DFT results

1. Ga$_6$Sb$_5$N in P31m, trigonal: DFT-HSE06 (remark: doubtful: it includes the strain energy of another functional's geometry) enthalpy of mixing ΔH$_{mix}$ from the P63mc end members GaN and GaSb 139.3 meV per atom